Computed values

Q: What does HISS give for the (110) surface of YHf<sub>4</sub>Ru<sub>5</sub> intermetallic (P4/mmm) (9.1 Å thick)?
A: The theoretical band gap is 0.00 eV.

Q: What does HSE give for a (100) film of Pd5Au7 (about 13 Å thick ({10-12} on the underlying hexagonal axes), with Ni for the outermost Au)?
A: The theoretical band gap is 0.00 eV.

Task: estimate the HSE result for the (101) surface of Sc<sub>2</sub>TiZn<sub>3</sub> intermetallic (P4/mmm) (12.3 Å thick).
Answer: theoretical band gap 0.00 eV

Q: What does MVS give for the (110) surface of Ba<sub>5</sub>Ca intermetallic (Amm2) (9.1 Å thick)?
A: The theoretical band gap is 0.00 eV.

Q: What does SOGGA give for Sr<sub>3</sub>Au<sub>2</sub>Sn intermetallic (P4/mmm)?
A: The theoretical band gap is 0.00 eV.

Q: What does HSE give for the (100) surface of Mg<sub>6</sub>CuZn intermetallic (I4/mmm) (4.4 Å thick)?
A: The theoretical band gap is 0.00 eV.

Q: What does LDA (VWN) give for HfUN2 (P4/mmm)?
A: The theoretical band gap is 0.00 eV.

Task: estimate the HSE result for Pt3NiAl5 (P3m1).
Answer: theoretical band gap 0.00 eV